Simulation summary

C1 Hf3 N3 Ti1 [P4mm, tetragonal] | MS2 | DOS within ~0.2 eV of EF: 0.311 states/eV per atom
Cr1 Ge3 Y1 [P6₃/mmc, hexagonal], treated as non-magnetic | GGA-PBEsol | DOS within ~0.2 eV of EF: 0.686 states/eV per atom | ΔE vs. ferromagnetic start: 128.4 meV per Cr atom
C1 Hf1 N2 Ti2 [I4/mmm, tetragonal] | GGA-PBEsol | DOS within ~0.2 eV of EF: 0.365 states/eV per atom
Ge1 Hf1 [Fm-3m, cubic] | GGA-PBE | DOS within ~0.2 eV of EF: 0.267 states/eV per atom | mean Fermi speed: 4.948 10⁵ m/s